Computed values

With rev-vdW-DF2, we obtain for the (112̄0) face of hexagonal CaAuAs in P6̄m2 (6.5-Å-thick slab) (remark: doubtful: the k-mesh, or the interpolation on it, may be too coarse) an average DOS within approximately ±0.2 eV of the Fermi level of 0.285 states/eV per atom.